Simulation summary

1. the aqueous cleavage of the Si-Ge bond of SiH3-GeH3 (a cluster model of SiGe) by NH2O⁻, 3 further explicit waters, etchant at 1 mol/L, associative path: DLPNO-CCSD(T)/CBS//B3LYP-D4 plus ωB97M-V/SMD solvation (remark: this method missed its lab check; no saddle was found, so a constrained structure stands in for it) ΔG‡(TS2) with respect to the separated reactants for Si–Ge bond scission at 25 °C 12.3 kJ/mol
2. silicon nitride wet-etch step in which H2O cleaves the Si-N bond of the model cluster Si(NH₂)₂(OH)-NHSiH₃ in aqueous solution, 1 extra explicit H2O, pure water, associative mechanism: ωB97M-V/C-PCM//B3LYP-D4 (remark: this method missed its lab check; in ωB97M-V/SMD it lies below a neighboring minimum, so is no barrier from that side) relative Gibbs energy of TS2 (hydrogen transfer, 25 °C, separated reactants as zero) 52.9 kJ/mol, ΔG(separated reactants → H-transfer TS3) at 25 °C 54.7 kJ/mol
3. SiGe oxide etching by OH⁻(aq) (cluster Ge(OH)₃-OSiH₃, Ge-O bond broken), associative pathway, 4 additional explicit waters, etchant concentration 1 mol/L: LC-ωPBE-D3(BJ)/SMD//B3LYP-D4 (remark: this method missed its lab check; in ωB97M-V/SMD it lies below a neighboring minimum, so is no barrier from that side) relative Gibbs energy of TS2 (hydrogen transfer, 25 °C, separated reactants as zero) 13.8 kJ/mol
4. the aqueous cleavage of the Ti-N bond of TiF3-NHTi(OH)3 (a cluster model of the oxidised surface of a nitride of Ti) by HF with H3O⁺, 3 further explicit waters, etchant at 1 mol/L, its parts already together, a path on which the metal first binds the new group: r2SCAN-D4/SMD//B3LYP-D4 (remark: this method missed its lab check; in ωB97M-V/SMD it lies below a neighboring minimum, so is no barrier from that side; includes the metal's uptake of water; the metal may hold too few waters; forms with a further bridge, which can be much lower, were left out) relative Gibbs energy of TS2 (hydrogen transfer, 25 °C, separated reactants as zero) -79.5 kJ/mol